H-terminated 2×1 surface of 3C-SiC(001), reaction SiCl2(g) + H* → SiHCl2* (insertion in a surface bond) at a surface Si atom, 1.52 nm² cell by r²SCAN+rVV10 => R(Si-Si) in the transition-state geometry, new bond 2.36 Å, transition-state interatomic distance of the Si–H bond made in the reaction 1.64 Å, R(Si-H) in the transition-state geometry, bond broken 1.86 Å, lower bound on the imaginary vibrational wavenumber of the transition state 323 cm^-1